With r2SCAN and r2SCAN+rVV10, we obtain for WMoTe3Se [P3m1] a static dielectric constant of 15.3.
With r2SCAN, we obtain for La₂CF₂ [P-3m1] a static dielectric constant of 77.8.
Calculations on TlV₃O₆(SeO₃)₂ [P6₃] with r2SCAN yield a static dielectric constant of 14.4.
Calculations on ZnIn₂GeN₄ [I-42m] with r2SCAN yield a static dielectric constant of 12.4.